Computed values

At the transition-state theory on RPBE with PBEsol's prefactor level, the isolated Co adatom on Zr(0001) at an A step (square microfacet) (remark: the same calculation in r2SCAN+rVV10 missed its lab check on barriers; the program warned about an electronic state; functionals disagree on its spin; the slab's magnetism may be an artefact) shows a periphery-diffusion hopping rate per path along the foot of the step at 25 °C of 24 s⁻¹, a periphery-diffusion hopping rate per path along the foot of the step at 100 °C of 4400 s⁻¹, a periphery-diffusion hopping rate per path along the foot of the step at 250 °C of 1.6e+06 s⁻¹ and a periphery-diffusion hopping rate per path along the foot of the step at 400 °C of 4.4e+07 s⁻¹. According to transition-state theory on PBEsol, a single Ag adatom at a close-packed step of Nb(110) (remark: the same calculation in r2SCAN+rVV10 missed its lab check on barriers) has a periphery-diffusion hopping rate per path along the foot of the step at 25 °C of 3.1e+07 s⁻¹, a periphery-diffusion hopping rate per path along the foot of the step at 100 °C of 2.8e+08 s⁻¹, a periphery-diffusion hopping rate per path along the foot of the step at 250 °C of 3.3e+09 s⁻¹ and a periphery-diffusion hopping rate per path along the foot of the step at 400 °C of 1.3e+10 s⁻¹. At the transition-state theory on RPBE with PBEsol's prefactor level, a single Sb adatom at an A step (with a square microfacet) of Rh(111) (remark: the same calculation in r2SCAN+rVV10 missed its lab check on barriers) shows a periphery-diffusion hopping rate per path along the foot of the step at 25 °C of 6700 s⁻¹, a periphery-diffusion hopping rate per path along the foot of the step at 100 °C of 370000 s⁻¹, a periphery-diffusion hopping rate per path along the foot of the step at 250 °C of 3.5e+07 s⁻¹ and a periphery-diffusion hopping rate per path along the foot of the step at 400 °C of 4.4e+08 s⁻¹. At the transition-state theory on r2SCAN+rVV10 level, a single Sb adatom at a B step (with a triangular microfacet) of Au(111) (remark: this method missed its lab check on barriers) shows a periphery-diffusion hopping rate per path along the foot of the step at 25 °C of 43000 s⁻¹, a periphery-diffusion hopping rate per path along the foot of the step at 100 °C of 1.4e+06 s⁻¹, a periphery-diffusion hopping rate per path along the foot of the step at 250 °C of 7.4e+07 s⁻¹ and a periphery-diffusion hopping rate per path along the foot of the step at 400 °C of 6.7e+08 s⁻¹. According to transition-state theory on r2SCAN+rVV10, a single Zn adatom at an A step (with a square microfacet) of Al(111) (remark: this method missed its lab check on barriers) has a periphery-diffusion hopping rate per path along the foot of the step at 25 °C of 1.1e+06 s⁻¹, a periphery-diffusion hopping rate per path along the foot of the step at 100 °C of 2.2e+07 s⁻¹, a periphery-diffusion hopping rate per path along the foot of the step at 250 °C of 7.1e+08 s⁻¹ and a periphery-diffusion hopping rate per path along the foot of the step at 400 °C of 4.8e+09 s⁻¹. According to transition-state theory on PBEsol with r2SCAN+rVV10's prefactor, a single Zr adatom at a close-packed step of Pt(100) (remark: the same calculation in r2SCAN+rVV10 missed its lab check on barriers; the adatom is metastable, as it's lower once it enters or rearranges the surface) has a periphery-diffusion hopping rate per path along the foot of the step at 25 °C of 0.023 s⁻¹, a periphery-diffusion hopping rate per path along the foot of the step at 100 °C of 17 s⁻¹, a periphery-diffusion hopping rate per path along the foot of the step at 250 °C of 31000 s⁻¹ and a periphery-diffusion hopping rate per path along the foot of the step at 400 °C of 2e+06 s⁻¹. According to transition-state theory on r2SCAN+rVV10, a single Zn adatom at a B step (with a triangular microfacet) of Cu(111) (remark: this method missed its lab check on barriers) has a periphery-diffusion hopping rate per path along the foot of the step at 25 °C of 1.4e+07 s⁻¹, a periphery-diffusion hopping rate per path along the foot of the step at 100 °C of 1.6e+08 s⁻¹, a periphery-diffusion hopping rate per path along the foot of the step at 250 °C of 2.4e+09 s⁻¹ and a periphery-diffusion hopping rate per path along the foot of the step at 400 °C of 1.1e+10 s⁻¹. At the transition-state theory on r2SCAN+rVV10 with PBEsol's prefactor level, an individual Sb adatom at the Pd(111) B-step with triangular microfacets (remark: this method missed its lab check on barriers; the slab's magnetism may be an artefact) shows a periphery-diffusion hopping rate per path along the foot of the step at 25 °C of 59 s⁻¹, a periphery-diffusion hopping rate per path along the foot of the step at 100 °C of 7700 s⁻¹, a periphery-diffusion hopping rate per path along the foot of the step at 250 °C of 2e+06 s⁻¹ and a periphery-diffusion hopping rate per path along the foot of the step at 400 °C of 4.3e+07 s⁻¹. At the transition-state theory on PBEsol with r2SCAN+rVV10's prefactor level, the isolated Rh adatom on Os(0001) at an A step (square microfacet) (remark: the same calculation in r2SCAN+rVV10 missed its lab check on barriers) shows a periphery-diffusion hopping rate per path along the foot of the step at 25 °C of 7.8e-08 s⁻¹, a periphery-diffusion hopping rate per path along the foot of the step at 100 °C of 0.00077 s⁻¹, a periphery-diffusion hopping rate per path along the foot of the step at 250 °C of 28 s⁻¹ and a periphery-diffusion hopping rate per path along the foot of the step at 400 °C of 9400 s⁻¹. At the transition-state theory on r2SCAN+rVV10 level, an individual Ag adatom at the Ir(111) B-step with triangular microfacets (remark: this method missed its lab check on barriers; the program warned about an electronic state) shows a periphery-diffusion hopping rate per path along the foot of the step at 25 °C of 180000 s⁻¹, a periphery-diffusion hopping rate per path along the foot of the step at 100 °C of 4.7e+06 s⁻¹, a periphery-diffusion hopping rate per path along the foot of the step at 250 °C of 1.8e+08 s⁻¹ and a periphery-diffusion hopping rate per path along the foot of the step at 400 °C of 1.4e+09 s⁻¹. According to transition-state theory on PBEsol, an individual Ni adatom at the Hf(0001) B-step with triangular microfacets (remark: the same calculation in r2SCAN+rVV10 missed its lab check on barriers; only a scale, as the barrier is under 3 kT) has a periphery-diffusion hopping rate per path along the foot of the step at 250 °C of 1.8e+11 s⁻¹ and a periphery-diffusion hopping rate per path along the foot of the step at 400 °C of 3e+11 s⁻¹. At the transition-state theory on RPBE with r2SCAN+rVV10's prefactor level, a single Al adatom at a close-packed step of W(110) (remark: the same calculation in r2SCAN+rVV10 missed its lab check on barriers) shows a periphery-diffusion hopping rate per path along the foot of the step at 25 °C of 32000 s⁻¹, a periphery-diffusion hopping rate per path along the foot of the step at 100 °C of 1.4e+06 s⁻¹, a periphery-diffusion hopping rate per path along the foot of the step at 250 °C of 1.1e+08 s⁻¹ and a periphery-diffusion hopping rate per path along the foot of the step at 400 °C of 1.2e+09 s⁻¹.